Computed values

crystal & symmetry & case & method & remark & result \\
\hline
trigonal TlCaSbCl6 & P312, trigonal & neutral Sb self-interstitial (Sb_i), 27-atom cell & DFT (PBEsol) & - & total magnetization of the cell 1 Bohr magnetons; highest spin magnetic moment among all atomic sites 0.298 Bohr magnetons \\
tetragonal NiPtFe2 & I4/mmm, tetragonal & Al on the Fe site (Al_Fe), 1 in 16 & N12 & doubtful & total magnetization of the cell 45.96 Bohr magnetons \\
scheelite-type yttrium orthovanadate & - & Ru on the vanadium site (Ru_V), 1 in 4 & r2SCAN+D3(BJ)-ATM & - & total magnetization of the cell 1 Bohr magnetons; highest spin magnetic moment among all atomic sites 0.513 Bohr magnetons \\
CaTi2O4-type magnesium aluminate & - & P on the Mg site (P_Mg), 25% P & r2SCAN meta-GGA & - & total magnetization of the cell 1 Bohr magnetons; highest spin magnetic moment among all atomic sites 0.259 Bohr magnetons \\
Al7P2As5 & Cm & neutral As vacancy (site 3 of 5), 42-atom cell & DFT (PBEsol) & doubtful: the moment doesn't fit the electron count, so bands are partly filled on this k-mesh & total magnetization of the cell 0.500 Bohr magnetons; highest spin magnetic moment among all atomic sites 0.035 Bohr magnetons \\
tetragonal HfSiO4 (hafnium silicate) & I4_1/amd, tetragonal & Cd on the Si site (Cd_Si), 1 in 6 & mBJ & - & total magnetization of the cell 2 Bohr magnetons; highest spin magnetic moment among all atomic sites 0.592 Bohr magnetons \\
trigonal Al4GaInAs6 & P3m1, trigonal & neutral antisite As on the Ga sublattice (As_Ga), 48-atom cell & DFT-LDA & - & total magnetization of the cell 0.000 Bohr magnetons; highest spin magnetic moment among all atomic sites 0.000 Bohr magnetons \\
rhombohedral Al2GaInO6 & R3m, rhombohedral & Mg on the Ga site (Mg_Ga), 1 in 4 & r2SCAN+rVV10 & - & total magnetization of the cell 0.994 Bohr magnetons; highest spin magnetic moment among all atomic sites 0.456 Bohr magnetons \\
InFeB2O6 & R-3 & Mg substituting for In, 1 in 7 & TM & not the ground state & total magnetization of the cell 34 Bohr magnetons; highest spin magnetic moment among all atomic sites 4.066 Bohr magnetons \\
rhombohedral KRb4H5 & R-3m, rhombohedral & neutral vacant H site (Va_H) (site 2 of 3), 40-atom cell & DFT (PBEsol) & - & total magnetization of the cell 1 Bohr magnetons; highest spin magnetic moment among all atomic sites 0.019 Bohr magnetons \\
low-temperature orthorhombic NiLa2O4 & - & Ba on the La site (Ba_La), 12.5% Ba & r2SCAN+rVV10 & - & total magnetization of the cell 7 Bohr magnetons; highest spin magnetic moment among all atomic sites 1.506 Bohr magnetons \\
cubic Np4SO3 & Pm-3m, cubic & Se on the S site (Se_S), 1 in 4 & PBEsol+U & - & total magnetization of the cell 66.26 Bohr magnetons; highest spin magnetic moment among all atomic sites 3.536 Bohr magnetons \\
rhombohedral Sc4MgCaO8 & R3m, rhombohedral & neutral vacant Sc site (Va_Sc) (6-fold site), 28-atom cell & DFT (PBEsol) & - & total magnetization of the cell 3 Bohr magnetons; highest spin magnetic moment among all atomic sites 0.588 Bohr magnetons \\
hexagonal CuKTe & P6_3/mmc, hexagonal & neutral vacant Cu site (Va_Cu), 24-atom cell & DFT-LDA & doubtful & total magnetization of the cell 0.002 Bohr magnetons; highest spin magnetic moment among all atomic sites 0.000 Bohr magnetons \\
tetragonal NpOSe & P4/nmm, tetragonal & neutral vacant Se site (Va_Se), 24-atom cell & PBEsol+U+D3(BJ) & - & total magnetization of the cell 26 Bohr magnetons; highest spin magnetic moment among all atomic sites 3.206 Bohr magnetons \\
double perovskite NiMnBi2O6 & P2_1/c, monoclinic & Sb on the Bi site (Sb_Bi), 1 in 8 & PBEsol+U & - & total magnetization of the cell 20 Bohr magnetons; highest spin magnetic moment among all atomic sites 3.194 Bohr magnetons \\
MgCd5Te6 & P-4m2 & Cl substituting for Te (site 1 of 3), 1 in 12 & DD-r2SCANH & doubtful & total magnetization of the cell 0.000 Bohr magnetons; highest spin magnetic moment among all atomic sites 0.000 Bohr magnetons \\
tetragonal Sn5Ge11 & P-4m2, tetragonal & neutral vacant Sn site (Va_Sn) (site 2 of 3), 32-atom cell & DFT (PBEsol) & doubtful & total magnetization of the cell 0.354 Bohr magnetons; highest spin magnetic moment among all atomic sites 0.044 Bohr magnetons \\
tetragonal ZnAg2Cl4 & I-4, tetragonal & Se on the Cl site (Se_Cl), 12.5% Se & PBEsol+U+SOC & - & total magnetization of the cell 0.993 Bohr magnetons; maximum magnitude of the site-projected orbital moment 0.022 Bohr magnetons \\
ZnTe & F-43m & P substituting for Zn, 1 in 16 & DFT (PBEsol) & doubtful & total magnetization of the cell 0.996 Bohr magnetons; highest spin magnetic moment among all atomic sites 0.218 Bohr magnetons \\
hexagonal perovskite Nb4Ba5O15 & - & Ru on the Nb site (Ru_Nb) (6-fold site), 1 in 4 & r2SCAN meta-GGA & - & total magnetization of the cell 3 Bohr magnetons \\
tetragonal Mg2TiO4 (magnesium orthotitanate) & P4_122, tetragonal & Sc on the Ti site (Sc_Ti), 1 in 4 & mBJ & - & total magnetization of the cell 1.002 Bohr magnetons; highest spin magnetic moment among all atomic sites 0.407 Bohr magnetons \\
cubic SiC2N4 & Pn-3m, cubic & Rh on the Si site (Rh_Si), 1 in 8 & DFT (PBEsol) & - & total magnetization of the cell 1 Bohr magnetons; highest spin magnetic moment among all atomic sites 0.499 Bohr magnetons \\
CsVF3 & Pm-3m & neutral Cs vacancy, 40-atom cell & r2SCAN meta-GGA & doubtful & total magnetization of the cell 0.000 Bohr magnetons; highest spin magnetic moment among all atomic sites 2.369 Bohr magnetons \\
open-framework silicon (Si24) & - & substitutional Co atom (Co_Si) (site 1 of 3), 1 in 60 & TM & - & total magnetization of the cell 1 Bohr magnetons; highest spin magnetic moment among all atomic sites 0.727 Bohr magnetons \\
rhombohedral CrNa3H6 & R-3, rhombohedral & Cd on the Cr site (Cd_Cr), 1 in 7 & r2SCAN meta-GGA & - & total magnetization of the cell 17 Bohr magnetons; highest spin magnetic moment among all atomic sites 2.293 Bohr magnetons \\
trigonal Mo3WSSe7 & P3m1, trigonal & neutral antisite Mo on the Se sublattice (Mo_Se) (site 3 of 7), 36-atom cell & r2SCAN+rVV10 & - & total magnetization of the cell 2 Bohr magnetons; highest spin magnetic moment among all atomic sites 1.639 Bohr magnetons \\
Mg2Zn3SSe4 & R3m & Bi substituting for Mg (site 2 of 2), 1 in 8 & r2SCAN meta-GGA & - & total magnetization of the cell 1 Bohr magnetons; highest spin magnetic moment among all atomic sites 0.322 Bohr magnetons \\
monoclinic As2Se3 (arsenic triselenide) & C2/m, monoclinic & Ru on the As site (Ru_As) (6-fold site), 1 in 12 & r2SCAN+rVV10 & doubtful: the moment doesn't fit the electron count, so bands are partly filled on this k-mesh & total magnetization of the cell 0.750 Bohr magnetons; highest spin magnetic moment among all atomic sites 0.396 Bohr magnetons \\
montroydite (HgO) & Pnma & As substituting for O, 1 in 16 & r2SCAN+D3(BJ) & - & total magnetization of the cell 1 Bohr magnetons; highest spin magnetic moment among all atomic sites 0.320 Bohr magnetons \\
CaZr2TeO8 & Cmmm & P substituting for O (next to 1 Ca, 1 Te and 1 Zr), 1 in 16 & DFT (PBEsol) & - & total magnetization of the cell 1 Bohr magnetons; highest spin magnetic moment among all atomic sites 0.176 Bohr magnetons \\
triclinic BiSbSTe2 & P1, triclinic & neutral vacant Sb site (Va_Sb) (6-fold site), 30-atom cell & r2SCAN+D4 & doubtful: the moment doesn't fit the electron count, so bands are partly filled on this k-mesh & total magnetization of the cell 1.658 Bohr magnetons; highest spin magnetic moment among all atomic sites 0.230 Bohr magnetons \\